DFT results

Within rev-vdW-DF2, CH₂C(OH)CHCO adsorbed on the Rh(100) surface (remark: this method missed its lab check) is found to have an adsorption energy (negative if bound) of -3.48 eV and a formation energy (against CH4(g), H2O(g) and H2(g)) of 3.54 eV.